Simulation summary

Formula  System  Functional  Lowest Wiberg bond order from Si to the ligand's O  Highest Wiberg bond order from Si to the ligand's O  Lowest Wiberg bond order from Si to hydroxide  Highest Wiberg bond order from Si to hydroxide
[Si(H2SiO4)(H3SiO4)(OH)2]⁻(aq)  tetrahedral, singlet, ligand bound by 2 O, protonated at O ×5; ligand, in any protonation state: silicate  ωB97M-V/SMD//B3LYP-D4 with no outer waters  0.72  0.74  0.74  0.75